{"compound": "ZnF2(110) with one added ZnF2 unit", "system": "ligand transfer F* + Al(CH3)3 → CH3* + AlF(CH3)2, which hands CH3 to the added Zn atom (originally bonded to 5 F), 1.65 nm² cell", "method": "r2SCAN+rVV10", "remark": "a surface atom is also pulled from its site", "r(C–Zn) for the newly formed bond, product [angstrom]": 1.91}